Simulation summary

| Compound | Symmetry | Theory | Lowest ω_opt(Γ) (< 0 if imaginary) [cm^-1] |
|---|---|---|---|
| ZrTiNi2Ge4 | P4mm, #99 | MACE-MPA-0 (machine-learned potential) | 87.03 |